{"formula": "Ru3Ga", "sg": "P6_3/mmc, no. 194", "case": "neutral missing gallium atom, 24-atom cell, Ga-rich", "xc": "PBEsol", "formation energy E_f [eV]": 2.62}